Computed values

Task: estimate the HSE06 (partly with r²SCAN force constants) + T-matrix and Boltzmann transport result for a Mo-for-Al substitution (MoAl) in zinc-blende AlP (defect density 1e20 cm-3, +1 charge state, 2 unpaired spins, electron-phonon scattering not included) (remark: the same calculation in r2SCAN missed its lab check on dopants that give free carriers; the defect's scattering is probably a little low; leaves out scattering by the defect's spin or reorientation).
Answer: mean defect scattering rate of 1 THz phonons 0.31 ns⁻¹, mean defect scattering rate of 1.5 THz phonons 2.2 ns⁻¹, mean defect scattering rate of 2 THz phonons 13 ns⁻¹, mean defect scattering rate of 3 THz phonons 210 ns⁻¹, mean defect scattering rate of 4 THz phonons 87 ns⁻¹ and mean defect scattering rate of 6 THz phonons 71 ns⁻¹

Task: estimate the DFT-r2SCAN result for Pca2₁ HfO$_2$ with 3.12% Mg on cation sites, compensated by vacancies on 1.56% of O sites ((111) thin film, in-plane biaxial strain 0%, one Hf$_{31}$MgO$_{63}$ quasirandom supercell, homogeneous ferroelectric switching with the path passing through the tetragonal polymorph) (remark: the same calculation in r2SCAN+rVV10 missed its lab check; the tetragonal structure is distorted; real films switch at far lower fields).
Answer: intrinsic coercive field from the maximum slope of the switching path, forward 17.4 MV/cm and intrinsic E$_c$ from the steepest slope of the path (backward) 14.8 MV/cm

Q: What does DFT-PBEsol give for Cu at the Ir(111)/TiN(111) coincidence interface with Ti-terminated TiN (one solute atom per 1.02 nm², with TiN strained 0.8% and 0.8% to fit a 16:13 surface-cell match at 13.9° rotation) (remark: the same calculation in r2SCAN missed its lab check; an idealized interface, with no sites tried inside the TiN; the conductor would break within itself first)?
A: The Rice-Wang change in work of separation per solute atom, solute on the Ir fracture surface (negative if embrittling) is -0.23 eV.

Task: estimate the transition-state theory on r²SCAN+rVV10 result for the reaction Hf(NMe2)4 → Hf(NMe2)3* + NMe2* (Hf(NMe2)4 = tetrakis(dimethylamido)hafnium) at a full inhibitor layer of pyridine (bound by pyridine → C5H4N* + ½ H2; 4.6 per nm²), less one molecule per cell, on bare Mo(110) surface (at a gas pressure of 10 Pa, in a 1.54 nm² simulation cell) (remark: not checked against measurements; with estimated vibrations).
Answer: lg(A/s⁻¹) for the forward reaction of the adsorbed reactant, T = 250 °C 9.0 and log10 of the rate constant from the adsorbed state in s⁻¹ at 250 °C -8.9